First-principles data

Calculations on Hg on Ge's site in rutile GeO2 (P42/mnm) (in its lowest form at each charge) with HSE06 hybrid DFT (remark: not checked against measurements) yield a transition level above valence band (-1/-2) of 2.45 eV, a pressure coefficient of the transition level's height above the valence band (-1/-2) of 18 meV/GPa and a pressure coefficient of the transition level's depth below the conduction band (-1/-2) of 35 meV/GPa.